Simulation summary

tetragonal Cs2PoCl2Br4 in I4/mmm, no. 139, substitutional I on the Br site (I(Br)), 1 in 16 / HSE06 / lattice constant a: 7.940 angstrom / cell parameter along the c axis: 11.21 angstrom / average distance from the dopant site to its nearest neighbor: 2.962 angstrom / ΔV_atom/V_atom: 1.114 %
MgTi5N6 in C2/m, Bi substituting for Ti (site 1 of 3), 1 in 15 / BEEF-vdW / DOS within ~0.4 eV of EF: 0.327 states/eV per atom
Ir4BiAs3S4 in R3 / HSE06 / Voigt–Reuss–Hill shear modulus: 113.4 GPa / E_VRH: 279.8 GPa / mixing energy relative to IrBiS and IrAsS in the P213 structure: 54.33 meV/atom / Voigt-Reuss-Hill Poisson ratio ν_VRH: 0.234 / longitudinal acoustic velocity (polycrystalline average): 5.484 km s⁻¹ / transverse elastic wave velocity in the polycrystal: 3.231 km s⁻¹
monoclinic Sr4GeSeI2 in P2/m, no. 10, neutral missing Se atom (v(Se)), 32-atom cell, from the pure elements / r²SCAN / defect formation energy: 5.01 eV
monoclinic Nb4Co3Ni3Al2 in Pm, no. 6 / LDA (remark: doubtful: it includes the strain energy of another functional's geometry) / formation energy: -0.37 eV per atom
orthorhombic Ti3WSi8 in C222, no. 21, substitutional In on the Si site (In(Si)) (next to 9 Si, 4 Ti and 1 W), 1 in 16 / r2SCAN+D3(BJ)-ATM / DOS within ~0.4 eV of EF: 0.305 states/eV per atom
tetragonal Hf2RuSi2 in P4/mbm, no. 127, (100) surface, 12.5 Å film / r2SCAN+SOC / WF: 4.18 eV
tetragonal NaMg2AlS4 in I-42m, no. 121 / HISS / electron effective mass: 0.29 m0
orthorhombic RbO4Br in Pnma, no. 62, neutral missing Br atom (v(Br)), 48-atom cell / r²SCAN (remark: doubtful: the cell isn't fully relaxed) / total spin moment ms of the cell: 3 μB / largest on-site spin moment: 0.559 μB
hexagonal CaPd6As4 in P-6m2, no. 187, substitutional P on the As site (P(As)) (9-fold site), 1 in 12 / r²SCAN / DOS within ~0.4 eV of EF: 0.504 states/eV per atom
trigonal ordered Zr0.75Ti0.25Sb0.5As0.5 in P3m1, no. 156, neutral Ti-on-As antisite defect (Ti(As)) (next to 3 Ti and 3 Zr), 32-atom cell / r²SCAN / DOS within ~0.4 eV of EF: 0.546 states/eV per atom
tetragonal La4AlInO in I4mm, no. 107 / r²SCAN / formation energy: -1.16 eV per atom